Relaxed structures from a DFT study of Mg on Ga's site next to a vacancy of Ga in Ga2O3 (C2/m)

They can include metastable forms and reference structures, such as a clean host or a free molecule. Learned potentials proposed many of the starting structures, and made any amorphous part.

A periodic cell (Ga66MgO102, charge +2, net moment 2 μB), relaxed in HSE06:
169
Lattice="-3.3507 -4.5598 -11.2842 -1.3888 -12.1593 5.641 -10.8679 6.0797 -5.6454" pbc="T T T"
Ga -13.525 -1.529 -15.255
Ga -13.54 1.51 -15.257
O -13.056 -4.567 -13.503
O -13.049 -1.528 -13.487
O -13.073 1.516 -13.49
Ga -10.172 -0.042 -12.955
Ga -10.185 -3.055 -12.948
O -9.186 -4.563 -12.651
O -9.177 -1.546 -12.668
Ga -13.398 -6.082 -12.363
Ga -13.381 -3.052 -12.329
Ga -13.377 -0.006 -12.324
O -11.529 -6.105 -11.685
O -5.393 -4.562 -11.652
O -11.507 -3.052 -11.628
O -11.504 0 -11.649
O -13.569 -7.601 -10.92
O -7.449 -6.08 -10.897
O -13.556 -4.567 -10.922
O -7.438 -3.041 -10.929
O -13.537 -1.532 -10.907
Ga -11.683 -10.625 -10.231
Ga -11.685 -7.551 -10.222
Ga -5.559 -6.089 -10.238
Ga -11.686 -4.583 -10.228
Ga -5.562 -3.051 -10.241
Ga -11.662 -1.513 -10.236
Ga -11.67 1.536 -10.239
O -9.772 -7.606 -9.897
O -3.649 -6.092 -9.918
O -9.77 -4.544 -9.897
O -9.761 -1.495 -9.922
O -9.743 1.563 -9.944
Ga -8.791 -3.021 -9.653
Ga -8.789 -9.124 -9.648
Ga -8.815 -6.074 -9.63
Ga -8.778 0.03 -9.645
O -12.034 -12.149 -9.085
O -5.916 -7.603 -9.064
O -11.923 -6.068 -9.074
O -5.926 -4.579 -9.07
O -5.913 -1.532 -9.091
O -12.001 0.022 -9.081
O -11.895 3.117 -9.114
O -11.967 -9.077 -9.041
O -11.962 -3.057 -9.037
O -8.313 -12.171 -7.866
O -8.331 0.024 -7.866
O -8.428 -9.104 -7.843
O -8.676 -6.077 -7.757
O -8.438 -3.048 -7.842
Ga -5.414 -10.649 -7.302
Ga -11.657 -9.237 -7.27
Ga -5.378 -7.611 -7.311
Ga -5.405 -4.583 -7.315
Ga -11.668 -2.911 -7.266
Ga -5.455 -1.521 -7.318
Ga -11.57 0.054 -7.301
Ga -11.556 3.082 -7.308
Mg -11.595 -6.075 -7.218
O -4.435 -12.171 -7.018
O -10.577 -10.676 -7.011
O -4.421 -9.134 -7.011
O -4.414 -6.088 -7.011
O -4.476 -3.044 -7.019
O -10.588 -1.473 -6.999
O -10.577 1.561 -7.018
O -10.553 4.599 -7.046
Ga -8.653 -13.692 -6.705
Ga -8.651 -10.674 -6.696
Ga -2.59 -3.052 -6.693
Ga -8.669 -1.477 -6.696
Ga -8.674 1.544 -6.721
Ga -8.569 -7.665 -6.64
Ga -8.587 -4.488 -6.639
O -10.718 -7.721 -6.399
O -10.725 -4.427 -6.395
O -6.769 -13.689 -6.025
O -6.766 -10.639 -6.022
O -12.99 -9.152 -6.027
O -6.74 -7.58 -6.025
O -13.053 -6.076 -5.986
O -6.759 -4.593 -6.02
O -6.791 -1.517 -6.021
O -6.81 1.55 -6.024
O -8.82 -12.16 -5.298
O -8.752 -9.132 -5.282
O -8.697 -6.082 -5.333
O -2.697 -4.565 -5.262
O -8.764 -3.027 -5.276
O -2.774 -1.543 -5.275
O -8.84 0.007 -5.294
O -8.841 3.055 -5.291
O -11.05 -7.669 -4.983
O -11.058 -4.48 -4.979
Ga -13.172 -7.558 -4.684
Ga -6.94 -12.171 -4.606
Ga -6.898 -9.142 -4.576
Ga -6.92 -3.021 -4.569
Ga -6.974 0.01 -4.6
Ga -6.965 3.043 -4.59
Ga -6.87 -6.077 -4.51
O -5.045 -15.212 -4.287
O -5.036 -12.164 -4.281
O -5.011 -9.117 -4.281
O -4.993 -6.081 -4.264
O -5.038 -3.052 -4.261
O -11.143 -1.547 -4.293
O -5.074 0.005 -4.269
O -11.163 1.515 -4.269
Ga -4.064 -13.689 -3.987
Ga -4.038 -10.649 -3.992
Ga -10.116 -9.08 -4.037
Ga -4.013 -7.605 -3.977
Ga -4.021 -4.555 -3.965
Ga -10.129 -3.065 -4.03
Ga -4.091 -1.511 -3.968
Ga -10.181 -0.012 -3.99
O -7.285 -10.649 -3.444
O -7.257 -7.605 -3.435
O -7.261 -4.554 -3.42
O -7.29 -1.513 -3.436
O -7.306 1.525 -3.438
O -9.772 -9.056 -2.258
O -9.77 -3.088 -2.253
O -3.62 -13.694 -2.214
O -3.615 -10.627 -2.213
O -3.582 -7.593 -2.202
O -9.776 -6.066 -2.224
O -3.557 -4.547 -2.196
O -3.579 -1.513 -2.206
O -3.573 1.512 -2.222
Ga -6.848 -10.639 -1.667
Ga -6.821 -7.587 -1.654
Ga -6.819 -1.518 -1.667
Ga -6.806 -4.545 -1.641
O -5.868 -12.159 -1.378
O -5.868 -9.116 -1.374
O -5.827 -6.071 -1.373
O -11.939 -4.572 -1.409
O -5.824 -3.029 -1.359
Ga -3.974 -12.158 -1.089
Ga -3.984 -9.106 -1.055
Ga -10.071 -7.607 -1
Ga -3.916 -6.074 -1.041
Ga -10.065 -4.527 -0.99
Ga -3.916 -3.032 -1.041
Ga -3.928 0.003 -1.049
O -2.131 -9.079 -0.377
O -8.192 -7.558 -0.394
O -2.036 -6.072 -0.355
O -8.177 -4.57 -0.37
O -2.031 -3.021 -0.366
O -4.168 -10.607 0.364
O -4.103 -7.585 0.375
O -10.22 -6.059 0.392
O -4.082 -4.555 0.367
Ga -2.311 -10.669 0.962
Ga -2.206 -7.604 1.053
Ga -2.202 -4.565 1.054
O -6.458 -9.102 1.367
O -6.431 -6.076 1.365
Ga -5.492 -10.629 1.665
Ga -5.449 -7.596 1.652
O -2.408 -12.153 2.177
O -2.421 -9.182 2.172
O -2.538 -6.09 2.212
Ga -2.095 -12.144 3.977
Ga -2.068 -9.129 3.974

A periodic cell (Ga66MgO102, charge +1, net moment 1 μB), relaxed in HSE06:
169
Lattice="-3.3507 -4.5598 -11.2842 -1.3888 -12.1593 5.641 -10.8679 6.0797 -5.6454" pbc="T T T"
Ga -13.525 -1.532 -15.256
Ga -13.541 1.508 -15.255
O -13.043 -4.573 -13.509
O -13.047 -1.527 -13.488
O -13.073 1.51 -13.491
Ga -10.176 -0.039 -12.95
Ga -10.184 -3.053 -12.949
O -9.181 -4.561 -12.674
O -9.181 -1.543 -12.665
Ga -13.393 -6.086 -12.371
Ga -13.375 -3.055 -12.333
Ga -13.383 -0.008 -12.317
O -11.529 -6.107 -11.698
O -5.388 -4.557 -11.657
O -11.513 -3.044 -11.636
O -11.508 -0.006 -11.644
O -13.565 -7.603 -10.921
O -7.44 -6.076 -10.92
O -13.548 -4.574 -10.923
O -7.439 -3.041 -10.919
O -13.551 -1.529 -10.902
Ga -11.678 -10.62 -10.226
Ga -11.683 -7.554 -10.225
Ga -5.557 -6.088 -10.239
Ga -11.684 -4.585 -10.231
Ga -5.56 -3.048 -10.244
Ga -11.669 -1.518 -10.231
Ga -11.677 1.533 -10.236
O -9.778 -7.611 -9.959
O -9.777 -4.539 -9.964
O -3.643 -6.095 -9.932
O -9.763 -1.506 -9.916
O -9.748 1.558 -9.932
Ga -8.828 -6.074 -9.675
Ga -8.786 -9.105 -9.62
Ga -8.792 -3.036 -9.627
Ga -8.783 0.023 -9.643
O -12.031 -12.147 -9.082
O -5.893 -7.605 -9.073
O -11.91 -6.07 -9.072
O -5.9 -4.575 -9.078
O -5.907 -1.529 -9.094
O -12.002 0.018 -9.077
O -11.907 3.113 -9.113
O -11.965 -9.074 -9.035
O -11.959 -3.063 -9.035
O -8.321 -12.15 -7.856
O -8.644 -6.077 -7.855
O -8.336 0.001 -7.864
O -8.463 -9.05 -7.814
O -8.472 -3.104 -7.818
Ga -5.413 -10.653 -7.302
Ga -11.649 -9.228 -7.262
Ga -5.365 -7.625 -7.314
Ga -5.389 -4.569 -7.316
Ga -11.656 -2.923 -7.261
Ga -5.448 -1.516 -7.321
Ga -11.569 0.049 -7.299
Ga -11.552 3.078 -7.313
Mg -11.579 -6.076 -7.209
O -10.551 4.597 -7.054
O -4.432 -12.175 -7.019
O -10.584 -10.676 -7.001
O -4.399 -9.151 -7.029
O -4.41 -6.09 -7.027
O -4.448 -3.028 -7.043
O -10.591 -1.475 -6.994
O -10.577 1.557 -7.017
Ga -8.658 -13.674 -6.695
Ga -8.656 -10.63 -6.69
Ga -2.581 -3.052 -6.696
Ga -8.669 -1.523 -6.695
Ga -8.672 1.524 -6.722
Ga -8.537 -7.553 -6.583
Ga -8.55 -4.604 -6.582
O -10.748 -7.724 -6.378
O -10.753 -4.427 -6.378
O -6.767 -13.688 -6.026
O -6.763 -10.656 -6.026
O -13 -9.173 -6.03
O -6.686 -7.672 -6.029
O -13.051 -6.073 -5.988
O -6.699 -4.497 -6.023
O -6.784 -1.501 -6.032
O -6.805 1.55 -6.029
O -8.676 -6.081 -5.367
O -8.823 -12.161 -5.294
O -8.754 -9.142 -5.272
O -2.712 -4.577 -5.257
O -8.764 -3.018 -5.273
O -2.764 -1.539 -5.281
O -8.837 0.008 -5.297
O -8.838 3.052 -5.288
O -11.096 -7.7 -4.968
O -11.102 -4.453 -4.968
Ga -13.163 -7.559 -4.684
Ga -6.939 -12.164 -4.61
Ga -6.89 -9.132 -4.597
Ga -6.907 -3.029 -4.595
Ga -6.967 0.008 -4.61
Ga -6.96 3.046 -4.591
Ga -6.998 -6.074 -4.516
O -5.038 -15.21 -4.295
O -5.03 -12.164 -4.282
O -5.003 -9.129 -4.276
O -5.061 -6.078 -4.272
O -5.026 -3.035 -4.261
O -11.144 -1.551 -4.286
O -5.063 0.013 -4.275
O -11.159 1.51 -4.275
Ga -4.058 -13.689 -3.987
Ga -4.028 -10.651 -3.991
Ga -10.111 -9.079 -4.036
Ga -4.056 -7.586 -3.99
Ga -4.062 -4.569 -3.975
Ga -10.119 -3.075 -4.034
Ga -4.078 -1.503 -3.971
Ga -10.175 -0.018 -3.995
O -7.281 -1.511 -3.451
O -7.274 -10.648 -3.449
O -7.257 -7.625 -3.422
O -7.263 -4.529 -3.408
O -7.298 1.527 -3.442
O -9.778 -9.068 -2.251
O -9.775 -3.093 -2.253
O -3.602 -13.69 -2.219
O -3.608 -10.624 -2.212
O -3.606 -7.58 -2.212
O -9.764 -6.075 -2.202
O -3.574 -4.55 -2.204
O -3.564 -1.503 -2.212
O -3.576 1.526 -2.216
Ga -6.842 -10.637 -1.674
Ga -6.818 -7.586 -1.654
Ga -6.819 -1.516 -1.684
Ga -6.804 -4.537 -1.64
O -5.857 -12.155 -1.384
O -5.865 -9.116 -1.362
O -5.835 -6.067 -1.354
O -11.938 -4.573 -1.414
O -5.817 -3.021 -1.373
Ga -3.965 -12.157 -1.09
Ga -3.981 -9.097 -1.063
Ga -3.912 -3.028 -1.052
Ga -10.067 -7.617 -0.997
Ga -3.925 -6.068 -1.038
Ga -10.064 -4.532 -0.99
Ga -3.926 0.009 -1.049
O -2.14 -9.057 -0.386
O -8.187 -7.563 -0.385
O -2.039 -6.067 -0.357
O -8.18 -4.576 -0.371
O -2.029 -3.024 -0.375
O -4.163 -10.601 0.365
O -4.106 -7.576 0.378
O -10.218 -6.061 0.4
O -4.083 -4.549 0.376
Ga -2.306 -10.664 0.96
Ga -2.205 -7.602 1.049
Ga -2.202 -4.565 1.049
O -6.454 -9.093 1.374
O -6.428 -6.063 1.38
Ga -5.485 -10.62 1.667
Ga -5.447 -7.584 1.661
O -2.418 -12.151 2.176
O -2.434 -9.177 2.173
O -2.539 -6.09 2.212
Ga -2.094 -12.146 3.972
Ga -2.069 -9.13 3.972

A periodic cell (Ga66MgO102, charge +1, net moment 1 μB), relaxed in HSE06:
169
Lattice="-3.3507 -4.5598 -11.2842 -1.3888 -12.1593 5.641 -10.8679 6.0797 -5.6454" pbc="T T T"
Ga -13.548 1.53 -15.279
O -13.145 -4.58 -13.52
O -13.138 -1.536 -13.492
O -13.074 1.524 -13.513
Ga -10.109 -3.051 -12.951
Ga -10.148 0.024 -12.874
O -9.151 -4.573 -12.639
O -9.163 -1.513 -12.553
Ga -13.476 -3.073 -12.388
Ga -13.45 0.015 -12.35
Ga -13.409 -6.087 -12.349
O -5.398 -4.54 -11.653
O -11.517 -3.106 -11.737
O -11.559 -0.081 -11.653
O -11.517 -6.063 -11.649
O -13.555 -7.594 -10.937
O -7.427 -6.063 -10.926
O -13.557 -4.537 -10.948
O -7.457 -2.942 -10.917
O -13.592 -1.545 -10.929
Ga -11.652 -1.684 -10.501
Mg -11.654 1.658 -10.449
Ga -5.553 -6.068 -10.25
Ga -11.69 -10.623 -10.215
Ga -11.676 -7.568 -10.248
Ga -11.672 -4.56 -10.226
Ga -5.583 -3.028 -10.214
O -9.764 -10.592 -9.852
O -9.771 -7.504 -9.921
O -3.659 -6.074 -9.918
O -9.755 -4.443 -9.915
O -9.903 -1.389 -9.83
O -9.807 1.374 -9.827
Ga -8.811 -9.034 -9.667
Ga -8.775 -5.975 -9.632
Ga -8.802 -2.868 -9.589
O -12 -9.08 -9.088
O -5.919 -7.574 -9.074
O -12.025 -6.044 -9.075
O -5.903 -4.546 -9.089
O -12.054 -2.987 -9.118
O -5.88 -1.459 -9.111
O -12.514 0.043 -9.065
O -12.085 3.05 -9.063
O -11.967 -12.137 -9.019
Ga -9.782 0.033 -8.543
O -8.312 -9.007 -7.893
O -8.319 -6.007 -7.857
O -8.226 -2.99 -7.852
O -12.258 0.054 -7.894
O -8.45 -12.129 -7.727
O -8.162 0.012 -7.711
Ga -5.441 -13.717 -7.285
Ga -5.48 -10.679 -7.291
Ga -11.568 -9.028 -7.316
Ga -5.479 -7.596 -7.296
Ga -11.554 -5.972 -7.297
Ga -5.464 -4.547 -7.305
Ga -11.508 -2.846 -7.341
Ga -5.46 -1.498 -7.305
Ga -11.504 2.905 -7.342
O -10.413 -1.383 -7.192
O -10.399 1.444 -7.171
O -4.475 -3.022 -7.056
O -4.478 -12.184 -7.005
O -4.527 -9.143 -7.011
O -10.567 -7.515 -7.031
O -4.492 -6.082 -7.027
O -10.574 -4.437 -7.041
O -10.57 4.494 -6.998
O -10.595 -10.575 -6.944
Ga -8.645 -13.811 -6.808
Ga -8.689 -10.456 -6.799
Ga -8.684 -7.5 -6.691
Ga -8.664 -4.491 -6.711
Ga -2.564 -3.029 -6.703
Ga -8.594 -1.51 -6.59
Ga -8.584 1.555 -6.583
O -12.926 -9.005 -6.086
O -6.851 -13.588 -6.007
O -6.878 -10.733 -5.999
O -6.819 -7.616 -5.998
O -12.893 -6.044 -6.009
O -6.787 -4.555 -5.992
O -6.729 -1.527 -5.942
O -6.72 1.554 -5.931
O -8.857 -9.184 -5.277
O -8.844 -6.073 -5.278
O -2.767 -4.567 -5.349
O -8.818 -3.028 -5.265
O -2.706 -1.497 -5.296
O -8.782 0.01 -5.184
O -8.812 3.053 -5.233
Ga -6.993 -9.112 -4.574
Ga -13.067 -7.639 -4.565
Ga -6.966 -6.067 -4.59
Ga -6.923 -3.035 -4.569
Ga -6.742 -12.144 -4.541
Ga -6.921 0.002 -4.537
Ga -6.918 3.07 -4.548
O -5.049 -15.175 -4.292
O -4.919 -12.145 -4.286
O -5.063 -9.146 -4.288
O -11.137 -7.701 -4.257
O -5.057 -6.092 -4.28
O -11.147 -4.604 -4.269
O -5.025 -3.036 -4.265
O -11.17 -1.561 -4.311
O -5.012 -0.005 -4.259
O -11.182 1.518 -4.308
Ga -3.995 -13.701 -3.98
Ga -3.98 -10.601 -3.971
Ga -4.092 -7.619 -3.993
Ga -10.186 -6.157 -3.974
Ga -4.061 -4.564 -4.022
Ga -10.172 -3.077 -3.984
Ga -4.021 -1.529 -3.989
Ga -10.216 -0.019 -4.03
Ga -10.198 3.039 -3.99
Ga -10.193 -9.283 -3.924
O -7.276 -10.673 -3.461
O -7.299 -7.598 -3.434
O -7.293 -4.554 -3.431
O -7.263 -1.524 -3.398
O -7.241 1.545 -3.406
O -3.554 1.453 -2.252
O -3.594 -13.669 -2.213
O -3.57 -10.624 -2.2
O -9.597 -9.114 -2.184
O -3.651 -7.593 -2.204
O -9.721 -6.093 -2.198
O -3.653 -4.604 -2.221
O -9.736 -3.053 -2.206
O -3.581 -1.548 -2.212
Ga -6.848 -10.641 -1.66
Ga -6.874 -7.624 -1.651
Ga -6.849 -4.549 -1.661
Ga -6.801 -1.532 -1.634
O -5.837 -12.148 -1.399
O -5.854 -9.125 -1.37
O -11.985 -4.593 -1.353
O -5.827 -3.056 -1.353
O -5.911 -6.092 -1.342
Ga -3.914 -12.161 -1.053
Ga -4.046 -6.089 -1.055
Ga -3.896 -3.07 -1.079
Ga -3.904 -0.059 -1.057
Ga -3.921 -9.119 -1.046
Ga -10.055 -7.614 -1.048
Ga -10.058 -4.574 -1.045
O -2.012 -9.058 -0.385
O -8.171 -4.549 -0.354
O -2.016 -3.085 -0.38
O -8.168 -7.588 -0.311
O -2.228 -6.093 -0.178
O -4.068 -10.625 0.341
O -4.124 -7.61 0.399
O -10.22 -6.072 0.377
O -4.11 -4.542 0.355
Ga -2.176 -10.676 1.031
Ga -2.211 -7.679 1.087
Ga -2.219 -4.506 1.085
O -6.392 -9.104 1.448
Ga -5.416 -10.647 1.606
Ga -5.448 -7.561 1.708
O -2.52 -12.178 2.204
O -2.571 -9.168 2.227
O -2.593 -6.102 2.216
Ga -2.072 -12.226 3.98

A periodic cell (Ga66MgO102, net moment 2 μB), relaxed in HSE06:
169
Lattice="-3.3507 -4.5598 -11.2842 -1.3888 -12.1593 5.641 -10.8679 6.0797 -5.6454" pbc="T T T"
Ga -13.535 1.506 -15.254
Ga -13.534 -1.537 -15.249
O -13.058 -4.574 -13.507
O -13.053 -1.536 -13.484
O -13.078 1.5 -13.489
Ga -10.187 -3.048 -12.942
Ga -10.179 -0.017 -12.946
O -9.186 -4.559 -12.663
O -9.19 -1.535 -12.659
Ga -13.397 -6.095 -12.372
Ga -13.399 -3.058 -12.328
Ga -13.395 -0.015 -12.315
O -11.533 -6.11 -11.702
O -5.384 -4.56 -11.654
O -11.522 -3.048 -11.634
O -11.513 -0.011 -11.643
O -13.568 -7.606 -10.935
O -7.437 -6.076 -10.928
O -13.564 -4.568 -10.93
O -7.44 -3.045 -10.914
O -13.562 -1.535 -10.901
Ga -11.685 -10.624 -10.22
Ga -11.684 -7.565 -10.202
Ga -5.557 -6.09 -10.237
Ga -11.693 -4.59 -10.235
Ga -5.551 -3.048 -10.246
Ga -11.674 -1.521 -10.232
Ga -11.673 1.535 -10.244
O -9.773 -7.614 -9.94
O -3.638 -6.096 -9.94
O -9.783 -4.549 -9.949
O -9.766 -1.508 -9.915
O -9.758 1.557 -9.91
Ga -8.813 -6.078 -9.666
Ga -8.775 -9.113 -9.603
Ga -8.797 -3.041 -9.628
Ga -8.787 0.025 -9.639
O -12.036 -12.155 -9.078
O -12.002 -9.102 -9.059
O -5.884 -7.609 -9.08
O -11.946 -6.061 -9.086
O -5.875 -4.569 -9.082
O -5.894 -1.533 -9.089
O -12.009 0.009 -9.081
O -12.019 3.066 -9.093
O -11.965 -3.064 -9.039
O -8.313 -12.162 -7.85
O -8.46 -6.052 -7.888
O -8.336 -0.01 -7.859
O -8.347 -9.096 -7.828
O -8.463 -3.097 -7.823
Ga -5.428 -10.656 -7.301
Ga -11.547 -9.143 -7.276
Ga -5.428 -7.626 -7.3
Ga -5.368 -4.567 -7.318
Ga -11.657 -2.938 -7.263
Ga -5.427 -1.523 -7.316
Ga -11.571 0.038 -7.306
Ga -11.569 3.056 -7.322
Mg -11.581 -6.12 -7.208
O -10.554 4.575 -7.083
O -4.439 -12.179 -7.022
O -10.57 -10.673 -7.013
O -4.427 -9.144 -7.029
O -4.425 -6.108 -7.03
O -4.418 -3.028 -7.045
O -10.592 -1.485 -6.998
O -10.578 1.545 -7.014
O -10.592 -7.686 -6.752
Ga -8.666 -13.675 -6.687
Ga -8.657 -10.627 -6.688
Ga -2.533 -3.049 -6.694
Ga -8.665 -1.53 -6.692
Ga -8.668 1.51 -6.71
Ga -8.672 -7.553 -6.611
Ga -8.515 -4.609 -6.609
O -10.759 -4.434 -6.391
O -6.764 -13.699 -6.024
O -6.767 -10.671 -6.012
O -12.938 -9.151 -6.024
O -6.74 -7.67 -6.013
O -13.044 -6.073 -5.967
O -6.676 -4.474 -6.026
O -6.77 -1.499 -6.032
O -6.793 1.532 -6.012
O -8.689 -6.05 -5.384
O -8.824 -12.175 -5.286
O -8.792 -9.157 -5.253
O -2.708 -4.584 -5.271
O -8.753 -3.009 -5.28
O -2.743 -1.546 -5.286
O -8.833 0.002 -5.292
O -8.84 3.04 -5.272
O -11.104 -4.446 -4.98
Ga -6.939 -12.165 -4.604
Ga -6.925 -9.126 -4.605
Ga -13.129 -7.574 -4.646
Ga -6.893 -3.033 -4.599
Ga -6.952 0.002 -4.609
Ga -6.96 3.041 -4.582
Ga -7.017 -6.091 -4.538
O -11.182 -7.579 -4.426
O -5.025 -15.209 -4.301
O -5.027 -12.17 -4.28
O -5.022 -9.132 -4.275
O -5.066 -6.078 -4.28
O -5.011 -3.033 -4.26
O -11.14 -1.556 -4.291
O -5.047 0.005 -4.268
O -11.16 1.503 -4.277
Ga -4.046 -13.689 -3.987
Ga -4.039 -10.648 -3.988
Ga -10.139 -9.058 -3.997
Ga -4.073 -7.59 -3.991
Ga -4.056 -4.574 -3.981
Ga -10.112 -3.082 -4.05
Ga -4.049 -1.509 -3.973
Ga -10.177 -0.023 -3.995
O -7.272 -1.514 -3.451
O -7.272 -10.654 -3.442
O -7.267 -7.625 -3.418
O -7.251 -4.532 -3.422
O -7.293 1.517 -3.436
O -9.781 -3.1 -2.264
O -3.584 -13.686 -2.222
O -3.612 -10.625 -2.21
O -9.739 -9.105 -2.211
O -3.618 -7.584 -2.214
O -9.678 -6.093 -2.167
O -3.589 -4.56 -2.204
O -3.572 -1.507 -2.205
O -3.588 1.526 -2.206
Ga -6.84 -10.643 -1.669
Ga -6.831 -7.59 -1.652
Ga -6.809 -4.544 -1.651
Ga -6.818 -1.518 -1.68
O -5.845 -12.157 -1.38
O -5.872 -9.117 -1.358
O -5.843 -6.073 -1.354
O -11.935 -4.585 -1.428
O -5.822 -3.026 -1.368
Ga -3.949 -12.163 -1.079
Ga -3.987 -9.1 -1.06
Ga -3.916 -3.035 -1.052
Ga -10.072 -7.639 -0.994
Ga -3.934 -6.073 -1.037
Ga -10.063 -4.542 -0.997
Ga -3.926 0.004 -1.046
O -2.144 -9.052 -0.39
O -8.186 -7.574 -0.369
O -2.042 -6.073 -0.363
O -8.181 -4.582 -0.382
O -2.032 -3.033 -0.372
O -4.166 -10.593 0.363
O -4.11 -7.577 0.381
O -10.227 -6.078 0.389
O -4.085 -4.555 0.373
Ga -2.308 -10.677 0.965
Ga -2.202 -7.61 1.043
Ga -2.205 -4.57 1.05
O -6.452 -9.097 1.383
O -6.429 -6.065 1.382
Ga -5.479 -10.623 1.672
Ga -5.449 -7.584 1.669
O -2.516 -12.139 2.199
O -2.431 -9.182 2.171
O -2.529 -6.101 2.206
Ga -2.096 -12.158 3.969
Ga -2.068 -9.14 3.97

A periodic cell (Ga66MgO102, charge -1, net moment 1 μB), relaxed in HSE06:
169
Lattice="-3.3507 -4.5598 -11.2842 -1.3888 -12.1593 5.641 -10.8679 6.0797 -5.6454" pbc="T T T"
Ga -13.545 1.522 -15.289
O -13.13 -4.578 -13.513
O -13.118 -1.538 -13.522
O -13.077 1.521 -13.524
Ga -10.142 -3.038 -12.917
Ga -10.16 0.029 -12.847
O -9.169 -4.561 -12.632
O -9.174 -1.51 -12.535
Ga -13.481 -3.066 -12.389
Ga -13.438 -0.001 -12.363
Ga -13.414 -6.079 -12.339
O -5.401 -4.526 -11.662
O -11.534 -3.089 -11.696
O -11.578 -0.072 -11.658
O -11.515 -6.066 -11.64
O -13.545 -7.608 -10.925
O -7.435 -6.037 -10.92
O -13.565 -4.573 -10.939
O -7.472 -2.931 -10.905
Ga -11.722 -1.654 -10.406
Mg -11.659 1.664 -10.383
Ga -5.554 -6.116 -10.259
Ga -11.665 -10.621 -10.21
Ga -11.663 -7.572 -10.242
Ga -11.677 -4.561 -10.218
Ga -5.589 -3.047 -10.223
O -9.768 -7.496 -9.903
O -3.655 -6.077 -9.935
O -9.757 -4.435 -9.904
O -9.746 -10.587 -9.83
O -9.954 -1.383 -9.787
O -9.788 1.406 -9.803
Ga -8.787 -9.025 -9.667
Ga -8.774 -5.962 -9.624
Ga -8.836 -2.831 -9.578
O -12.712 -0.358 -9.206
O -11.987 -9.083 -9.077
O -5.904 -7.626 -9.11
O -12.022 -6.059 -9.067
O -5.896 -4.568 -9.098
O -12.094 -3.058 -9.091
O -5.883 -1.474 -9.114
O -12.086 3.134 -9.064
O -11.954 -12.123 -9.004
Ga -9.984 0.071 -8.451
O -11.977 0.452 -8.522
O -8.323 -9.001 -7.88
O -8.224 -2.991 -7.852
O -8.317 -6.005 -7.848
O -8.466 -12.134 -7.712
O -8.26 0.019 -7.724
Ga -5.492 -10.69 -7.285
Ga -11.563 -9.03 -7.301
Ga -5.475 -7.622 -7.335
Ga -11.551 -5.972 -7.291
Ga -5.459 -4.565 -7.314
Ga -11.539 -2.844 -7.327
Ga -5.471 -1.517 -7.306
Ga -11.519 2.918 -7.343
O -4.487 -6.099 -7.054
O -4.475 -3.034 -7.066
O -10.441 -1.412 -7.127
O -10.366 1.538 -7.075
O -4.477 -12.186 -6.972
O -4.531 -9.163 -7.008
O -10.564 -7.514 -7.018
O -10.573 -4.441 -7.03
O -10.556 4.519 -7.004
O -10.591 -10.574 -6.93
Ga -8.656 -13.811 -6.797
Ga -8.687 -10.456 -6.793
Ga -8.675 -7.501 -6.677
Ga -8.666 -4.483 -6.706
Ga -2.556 -3.043 -6.695
Ga -8.618 -1.499 -6.604
Ga -8.568 1.569 -6.602
O -12.922 -9.008 -6.075
O -6.85 -13.595 -6.013
O -6.889 -10.746 -5.98
O -6.803 -7.616 -6.006
O -12.891 -6.049 -6.002
O -6.779 -4.558 -5.995
O -6.741 -1.53 -5.95
O -6.727 1.542 -5.923
O -2.794 -7.701 -5.369
O -2.76 -4.556 -5.363
O -8.843 -9.163 -5.271
O -8.826 -6.072 -5.268
O -8.809 -3.039 -5.25
O -2.714 -1.492 -5.301
O -8.775 0.004 -5.166
O -8.784 3.083 -5.221
Ga -6.987 -9.115 -4.562
Ga -13.048 -7.598 -4.574
Ga -6.941 -6.071 -4.59
Ga -6.917 -3.042 -4.567
Ga -6.748 -12.156 -4.542
Ga -6.934 0.002 -4.528
Ga -6.922 3.079 -4.527
O -5.05 -15.183 -4.296
O -4.927 -12.16 -4.269
O -5.069 -9.166 -4.282
O -11.117 -7.68 -4.253
O -5.036 -6.097 -4.3
O -11.137 -4.595 -4.263
O -5.016 -3.048 -4.28
O -11.179 -1.555 -4.271
O -5.023 -0.012 -4.258
O -11.188 1.511 -4.28
Ga -3.995 -13.713 -3.978
Ga -3.98 -10.613 -3.96
Ga -4.08 -7.631 -4
Ga -10.172 -6.141 -3.968
Ga -4.029 -4.58 -4.02
Ga -10.177 -3.06 -3.978
Ga -4.024 -1.536 -3.989
Ga -10.22 -0.018 -4.03
Ga -10.203 3.028 -4.012
Ga -10.182 -9.275 -3.911
O -7.29 -10.687 -3.457
O -7.262 -7.592 -3.421
O -7.261 -4.565 -3.418
O -7.256 -1.532 -3.396
O -7.24 1.546 -3.387
O -3.597 -13.682 -2.21
O -3.595 -10.649 -2.186
O -9.547 -9.083 -2.184
O -3.693 -7.659 -2.207
O -9.704 -6.077 -2.193
O -3.65 -4.576 -2.235
O -9.727 -3.044 -2.198
O -3.605 -1.536 -2.209
O -3.568 1.455 -2.244
Ga -6.865 -10.656 -1.66
Ga -6.814 -7.603 -1.633
Ga -6.786 -4.574 -1.646
Ga -6.807 -1.528 -1.631
O -5.855 -12.164 -1.399
O -5.876 -9.152 -1.357
O -11.978 -4.575 -1.354
O -5.829 -3.04 -1.353
O -5.819 -6.094 -1.329
Ga -3.86 -6.1 -1.073
Ga -3.899 -3.073 -1.074
Ga -3.927 -12.173 -1.042
Ga -3.947 -9.134 -1.019
Ga -10.039 -7.604 -1.046
Ga -10.042 -4.565 -1.041
Ga -3.917 -0.056 -1.048
O -2.026 -9.1 -0.378
O -8.14 -4.552 -0.352
O -2.023 -3.046 -0.394
O -8.137 -7.567 -0.305
O -2.17 -6.101 -0.237
O -4.13 -4.478 0.343
O -4.087 -10.653 0.351
O -4.158 -7.689 0.4
O -10.205 -6.062 0.379
Ga -2.176 -10.625 1.029
Ga -2.231 -7.565 1
Ga -2.228 -4.627 0.992
O -6.407 -9.109 1.472
Ga -5.431 -10.652 1.614
Ga -5.436 -7.568 1.712
O -2.514 -12.139 2.202
O -2.56 -9.124 2.204
O -2.661 -6.11 2.272
Ga -2.066 -12.21 3.977
Ga -2.092 -9.144 3.967
